Calculated properties

PBEsol gives Hg substituting for Al in LiAlSi2O6 (space group C222) (1 in 4) a substitution energy of 9.2 eV.
r2SCAN+D3(BJ) gives ordered HfSe0.25S0.25Te1.5 (space group P3m1) a formation energy per atom of -1.2 eV per atom.
HSE06 gives MgCd11Zn12S18Se6 (space group Cm) a theoretical largest Eg near the Fermi energy of 1.583 eV and a theoretical ε(lowest unoccupied) − ε(highest occupied) of 1.583 eV.
Hartree-Fock predicts that RhNaK2H6 (space group P-3m1) has a theoretical largest Eg near the Fermi energy of 10.80 eV and a theoretical ε(lowest unoccupied) − ε(highest occupied) of 10.80 eV.
HSE12s gives the (010) surface plane of Sn2Au3Pd2 (space group C2/m) (3.5 Å film) (remark: doubtful: it includes the strain energy of another functional's geometry) a surface energy per unit area of 0.9 J m⁻².
r2SCAN predicts that molybdenum substituting for ruthenium in CsCl-type RuV (1 in 16) has a substitution energy of -0.5 eV.
PBEsol predicts that Pd substituting for Ir in Y4IrIn (space group F-43m) (1 in 4) has a density of electronic states g(E) within roughly 0.4 eV on either side of the Fermi level of 0.856 states/eV per atom.
PBEsol gives a slab cut parallel to the (110) plane of Zn2Mg3Sr4 (about 8 Å thick (on the ordered crystal's own axes), with Cd for the outermost Zn) a density of electronic states g(E) within roughly 0.2 eV on either side of the Fermi level of 0.981 states/eV per atom.
PBEsol predicts that the (10-10) surface plane of CsH (space group P6_3/mmc) (11.2 Å film) has an electron affinity (EA) of 0.5 eV.
r2SCAN+D3(BJ) gives a nanosheet of SnVS4 (space group C2/m) (2 layers) a density of electronic states g(E) within roughly 0.2 eV on either side of the Fermi level of 0.269 states/eV per atom, a spin polarization P close to the Fermi level of 81.87 % and a max. atomic spin moment ms of 1.153 μ_B.
r2SCAN gives a neutral yttrium monovacancy (next to 12 Cu, 1 Mg and 3 Y) in Cu8Y3Mg (space group Cm) (36-atom cell) a density of electronic states g(E) within roughly 0.4 eV on either side of the Fermi level of 0.571 states/eV per atom.
HISS predicts that a nanosheet of YHBrI has a theoretical largest Eg near the Fermi energy of 4.796 eV and a theoretical ε(lowest unoccupied) − ε(highest occupied) of 4.796 eV.
r2SCAN predicts that neutral tantalum on the niobium site in Co7Rh2NbTa2 (space group P4mm) (48-atom cell) has a mean outward displacement of first-shell atoms from the defect site of -0.001 Å and a maximum change in position of a host atom of 0.002 Å.
r2SCAN+D4 gives a neutral Li interstitial in In4As3Sb (space group Pmm2) (32-atom cell, from the pure elements) (remark: doubtful: the k-mesh, or the interpolation on it, may be too coarse) a formation energy of -0.5 eV.
PBEsol predicts that aluminum substituting for magnesium in Ir4Sc2Mg2B (space group I4/mmm) (1 in 8) has a substitution energy of -0.8 eV.
r2SCAN+rVV10 gives the (100) surface plane of AlCo8 (space group I4/mmm) (11.1 Å film) a total magnetic moment per atom of 1.6 Bohr magnetons per atom.